{"compound": "Bi2O2S(101) surface", "space_group": "#139", "system": "11.1 Å film", "method": "r2SCAN", "remark": "doubtful: it includes the strain energy of another functional's geometry", "γ_surf [J/m^2]": 0.43}
{"compound": "ZrGeTe4", "space_group": "Cmc21", "system": "(110) surface, 3.8 Å film", "method": "PBE", "γ_surf [J/m^2]": 0.31}
{"compound": "Ta2O5(010) surface", "space_group": "#65", "system": "6.6 Å film", "method": "AM05", "γ_surf [J/m^2]": 0.75}
{"compound": "ordered Sc0.5Al0.5N(010) surface", "space_group": "#33", "system": "10.3 Å film", "method": "LDA", "remark": "doubtful: it includes the strain energy of another functional's geometry", "γ_surf [J/m^2]": 2.09}